Calculated properties

NbMo₄WCN₅ (Pm, #6) by r²SCAN → theoretical energy gap 0.0 eV
LaYAuSi₃ (Fmmm, #69), neutral Si-on-Au antisite (Si_Au), 24-atom supercell, elemental reference states by r²SCAN+SOC (remark: doubtful: it includes the strain energy of another functional's geometry) → E_form 1.5 eV
H2InPO5 (P-1) by LDA → theoretical largest gap near EF 3.471 eV, theoretical ε(lowest unoccupied) − ε(highest occupied) 3.471 eV
anticotunnite Li₂O, substitutional Fe on the Li site (Fe_Li) (3-fold site), 1 of 16 replaced by MGGAC → total spin moment ms of the cell 3.002 μB, highest spin moment of any atom 2.813 μB
RhIn₄ (P4/mmm, #123), (001) facet, 6.0 Å thick film by r²SCAN+rVV10 → D(E) averaged from about 0.2 eV below to about 0.2 eV above EF 0.881 states/eV per atom
Ti₂SnN (R3m, #160), (112̄0) facet, 4.6 Å thick film by r²SCAN → mean nearest-neighbour (NN) spacing 2.182 Å, distance between the top and bottom atomic planes of the slab 3.136 Å, shortest interatomic distance 1.912 Å
Mg₂Pt₃Pd₈ (P1̄, #2) by GGA-PBEsol (remark: without LO-TO splitting) → highest optical phonon frequency at Γ 280 cm^-1
CrMoCN (P3m1, #156) by r²SCAN → ΔHf -0.2 eV per atom
CsCl-type PdCu, substitutional Ta on the Cu site (Ta_Cu), 1 of 16 replaced by MACE-MPA-0 (machine-learned potential) → substitution energy -1.7 eV
Cd3Zn2Se2Te3 (R3m), (11-20) surface, 4.4 Å film by GGA-PBEsol → specific surface energy 0.3 J m-2
KBaSb (F4̄3m, #216), (110) facet, 17.3 Å thick film by r²SCAN → E_vac − E_VBM 3.1 eV
SrMnF₆ (R3̄m, #166), (112̄0) facet, 7.1 Å thick film by HISS → electron affinity 5.5 eV
HfZrTaSe6 (P3m1), Cl substituting for Se (site 2 of 6), 1 in 24 by r²SCAN+D3(BJ) → cell length a 3.661 Å, unit cell dimension c 18.61 Å, mean distance between the dopant and its 3 nearest neighbours 2.645 Å, relative change in mean atomic volume -0.674 %
Ca4Bi2O (I4/mmm), As substituting for Bi, 1 in 10 by r²SCAN → theoretical largest gap near EF 1.241 eV, theoretical ε(lowest unoccupied) − ε(highest occupied) 1.241 eV
La₂Au₄Ga₃Sb (P4̄m2, #115), neutral interstitial Ga (Gaᵢ), 30-atom supercell, elemental reference states by SevenNet-l3i5 (machine-learned potential) (remark: doubtful: it relaxed to a cell whose proportions differ from the given one's by over 8%) → E_form 1.0 eV
WGe₂ (I4/mmm, #139), (101) facet, 12.3 Å thick film by r²SCAN+SOC → D(E) averaged from about 0.2 eV below to about 0.2 eV above EF 0.379 states/eV per atom